Simulation summary

thallous chloride (TlCl) (space group Fm-3m), (0 0 1) face, film 16.3 angstroms in thickness | PBE0@PBE | theoretical electronic band gap 4.3 eV [observed: bulk TlCl (CsCl structure, Pm-3m): band gap = 3.25 eV (4.2 K, indirect, X6+ to R6-)]
octalithium plumbate (Li₈PbO₆) (space group R-3), neutral vacancy on the oxygen sublattice (VO), 30 atoms/cell | GGA-PBEsol | mean outward displacement of first-shell atoms from the defect site 0.188 Å | largest displacement magnitude among host-lattice atoms 0.598 Å
intermetallic NiZnSn₂ (space group P-3m1) | PET-OMat-S (machine-learned potential) | enthalpy of formation -0.2 eV per atom
CdMgZnO₃ (cadmium magnesium zinc oxide) (space group Cm) | PBE+D3(BJ) (remark: doubtful: it includes the strain energy of another functional's geometry) | ΔH_mix relative to CdZn₂O₃ (Cm) and CdMg₂O₃ (Cm) -2.454 meV/atom
ordered Sn₀.₅Si₀.₅O₂ (space group P2₁) | GGA-PBEsol | conduction-band effective mass 0.53 m₀
intermetallic SrLiSn (space group P6₃/mmc) | GGA-PBEsol | enthalpy of formation -0.6 eV per atom
ordered In₀.₅Al₀.₅N (space group R3m), neutral indium self-interstitial (Inᵢ), 28-atom supercell, elemental reference states | PET-OMat-S (machine-learned potential) | defect formation energy 6.4 eV
ordered PbSe₀.₅Te₀.₅ (space group R-3m), (11-20) face, film 6.7 angstroms in thickness | revTPSS (remark: doubtful: it includes the strain energy of another functional's geometry) | specific surface energy 0.5 J/m^2
K2NiF4-type Ba₂RuO₄ (space group I4/mmm) | MACE-MPA-0 (machine-learned potential) | atomic volume 16 A^3/atom
ordered Hf₀.₅Zr₀.₅CuSi₂ (space group P4mm), substitutional germanium on the silicon site (GeSi) (site 1 of 3), sublattice concentration 1/16 | GGA-PBE (remark: doubtful) | density of states N(E) averaged over approximately E_F ± 0.4 eV 0.351 states/eV per atom
brucite-type H₂FeO₂, two-dimensional (2D) nanosheet, thickness of 3 layers | LDA+U (remark: doubtful: the run may have ended in a false, metastable or unconverged electronic or spin state) | workfunction 1.8 eV
ZrPtGe₂ (zirconium platinum germanide) (space group Pmn2₁), (0 1 0) face, film 6.2 angstroms in thickness | r²SCAN+SOC (remark: doubtful: it includes the strain energy of another functional's geometry) | specific surface energy 1.2 J/m^2
ordered AlAs₀.₂₅P₀.₇₅ (space group P-43m) | GGA-PBEsol | enthalpy of formation -0.5 eV per atom
GaAl2Sb3 (space group I-4m2), Ge substituting for Sb (next to 4 Al), 1 in 15 | GGA-PBE (remark: doubtful: it includes the strain energy of another functional's geometry) | substitutional energy 0.9 eV
SiGe₂N₄ (space group P2₁/m) | r2SCAN meta-GGA | theoretical largest energy gap near the Fermi level 3.224 eV | theoretical electronic gap between occupied and empty levels 3.224 eV
TaW, (100) film, about 8 Å thick | DFT-LDA | workfunction 3.6 eV